Task: estimate the PBEsol result for UIrSi (space group Pnma).
Answer: largest U–ligand distance in the first coordination shell 3.384 Å

Task: estimate the PBEsol result for UGe2 (space group Cmmm) ((100) in-plane biaxial strain of +4.5%).
Answer: largest U–ligand distance in the first coordination shell 3.500 Å and ε_⊥ (normal to the (100) plane) -3.490 %

Q: What does r2SCAN give for URuB4 (space group Cmmm) (uniaxial strain ε = +3% along [001])?
A: The largest U–ligand distance in the first coordination shell is 3.106 Å and the average Poisson strain is -0.661 %.

Q: What does PBEsol give for Sr2UCu2S5 (space group C2/m) (uniaxial strain ε = +3% along [001])?
A: The largest U–ligand distance in the first coordination shell is 2.710 Å and the average Poisson strain is -0.699 %.